Computed values

compound & space group & case & method & electron effective mass [m_e] \\
\hline
ordered Sn0.125Ge0.125Si0.75 & I-4 & +1.2% (100) biaxial strain & HSE06 & 0.26 \\
zinc-blende MgSe & F-43m & +2.25% shear strain between [001] and [110] & PBEsol & 0.18 \\